Compound  Space group  Case  Method  Remark  Surface energy [J/m²]
trigonal Ca$_{7}$ZnMn$_{8}$Te$_{8}$O$_{48}$  P312  (0001) surface plane  r²SCAN+U  -  1.02
brannerite-type copper metavanadate  C2/m  (1 1 1) surface plane  r²SCAN+U+rVV10  -  0.81
rhombohedral Fe$_{3}$Ga$_{2}$  R$\bar{3}$m  (01$\bar{1}$2) surface plane  r2SCAN  perhaps lowered by a distortion  1.55
Zn4In3GaAs4Te4  P1  (40-3) surface  r²SCAN+rVV10  -  0.58
hexagonal Hf$_{5}$Sn$_{4}$  P6$_{3}$/mcm  (10$\bar{1}$2) surface plane  r2SCAN  -  1.47
Rh3PdIn4  Im-3m  (211) surface  r²SCAN+rVV10  -  1.48
rhombohedral Fe$_{3}$CoSi$_{4}$  R3  (01$\bar{1}$2) surface plane  r2SCAN  -  2.16
orthorhombic ZnAl$_{2}$SiN$_{4}$  Pmn2$_{1}$  (1 2 0) surface plane  r2SCAN  -  2.26
orthorhombic Zr$_{2}$Sn  Pnma  (2 1 0) surface plane  r2SCAN  -  1.50
tetragonal Be$_{4}$Sb$_{2}$Te$_{3}$  P$\bar{4}$m2  (1 1 3) surface plane  r2SCAN  -  0.54
KTl2In3Te2Se4  I4/mcm  (100) surface  r²SCAN+rVV10  -  0.32
hexagonal Nb$_{4}$CN$_{3}$  P$\bar{6}$m2  (21$\bar{3}$0) surface plane  r2SCAN  -  2.85
orthorhombic GdSc$_{22}$AlTe$_{12}$S$_{24}$  Pmm2  (0 2 1) surface plane  r²SCAN+rVV10  -  0.52
B2 nickel monoaluminide  -  (1 1 0) surface plane, treated as non-magnetic  r2SCAN  -  1.78
hexagonal Th$_{5}$Bi$_{3}$  P6$_{3}$/mcm  (21$\bar{3}$0) surface plane  r²SCAN+rVV10  -  1.13
LaNiAl  P-62m  (30-31) surface, no spin  r2SCAN  -  1.18
cubic MnCo$_{10}$B$_{3}$  Fm$\bar{3}$m  (1 1 0) surface plane  r2SCAN  -  2.51
hexagonal LuCdAsSe  P6$_{3}$mc  (10$\bar{1}$0) surface plane  r²SCAN+rVV10  may be polar  1.18
Sc2CI2  P-3m1  (01-13) surface  r²SCAN+D4  -  0.21
rhombohedral CsNdSe$_{2}$  R$\bar{3}$m  (10$\bar{1}$1) surface plane  r²SCAN+rVV10  -  0.56
Ni5Be4Si2  Immm  (100) surface, no spin  r2SCAN  -  2.16
tetragonal Hf$_{2}$GaAl  P4/mmm  (2 1 1) surface plane  r2SCAN  -  1.75
monoclinic Pb$_{4}$Pt$_{3}$Sn$_{5}$O$_{24}$  P2  (1 0 0) surface plane  r²SCAN+rVV10  -  1.55
rhombohedral Pd$_{3}$Cu$_{2}$Au$_{4}$Sn  R$\bar{3}$m  (11$\bar{2}$3) surface plane  r²SCAN+rVV10  -  1.56
rhombohedral BiMgTe  R$\bar{3}$m  (10$\bar{1}$7) surface plane  r2SCAN  perhaps lowered by a distortion  0.38
monoclinic Sb$_{2}$TeSe$_{3}$  P2$_{1}$/m  (1 0 0) surface plane  r²SCAN+rVV10  -  0.21
alpha-mercury  -  (01$\bar{1}$5) surface plane  r²SCAN+rVV10  -  0.53
monoclinic Li$_{2}$FeAlO$_{4}$  Pc  (1 0 $\bar{2}$) surface plane  r²SCAN+U  -  1.42
orthorhombic La$_{6}$Rh$_{5}$  Pnnm  (2 1 0) surface plane  r2SCAN  -  1.00
CuBe5O6  P42/mmc  (101) surface  r²SCAN+U  may be polar  1.65
monoclinic ZnBeSi$_{2}$N$_{4}$  Pc  (0 1 0) surface plane  r2SCAN  -  2.33
monoclinic Mn$_{6}$Fe$_{2}$NbN$_{9}$  C2/m  (1 0 1) surface plane  r2SCAN  -  0.88